{"formula": "MnPtO4", "sg": "P-1", "xc": "rVV10", "remark": "doubtful", "electron effective mass [m_e]": 1.36}
{"formula": "Zn2BeTe3", "sg": "P3m1, No. 156", "case": "under 2 GPa", "xc": "LDA+U", "computed smallest valence-to-conduction band gap at the same k-point [eV]": 1.978}